Computed values

According to r2SCAN meta-GGA, hexagonal Co3MnSc2 [#194] has a universal elastic anisotropy index of 0.97. According to r2SCAN meta-GGA, monoclinic Al9Pd3Y2 [#15] has a universal elastic anisotropy index of 0.03. At the r2SCAN meta-GGA level, rhombohedral Mo15Se19 [#167] shows a universal elastic anisotropy index of 3.2. At the r2SCAN meta-GGA level, tetragonal Al2Co [#139] shows a universal elastic anisotropy index of 2.1. At the r2SCAN meta-GGA level, tetragonal BNi2RhSc [#123] shows a universal elastic anisotropy index of 5.4. According to r2SCAN+rVV10, trigonal Co2IrLa6 [#162] has a universal elastic anisotropy index of 3.5. At the r2SCAN meta-GGA level, orthorhombic Au2BiGa [#59] shows a universal elastic anisotropy index of 1.6. At the r2SCAN+rVV10 level, rhombohedral AgSe3Sn2Te [#166] shows a universal elastic anisotropy index of 9.4. According to r2SCAN+U, monoclinic Ba2CoIr3O12 [#12] has a universal elastic anisotropy index of 0.21. According to r2SCAN meta-GGA, orthorhombic InNTi3 [#65] has a universal elastic anisotropy index of 0.49. According to r2SCAN meta-GGA, orthorhombic PtTiV2 [#40] has a universal elastic anisotropy index of 0.09. According to r2SCAN meta-GGA, tetragonal RuTi5Zn4 [#123] has a universal elastic anisotropy index of 1.4. According to r2SCAN meta-GGA, CoPd2Pt [P4mm] has a universal elastic anisotropy index of 1.6. According to r2SCAN meta-GGA, tetragonal Ba2Cu3Ge4Pd [#115] has a universal elastic anisotropy index of 0.47. According to r2SCAN meta-GGA, tetragonal Ca2GaGe3Zn4 [#115] has a universal elastic anisotropy index of 1.0. According to r2SCAN meta-GGA, La3MgAg4 [P4/mmm] has a universal elastic anisotropy index of 1.6.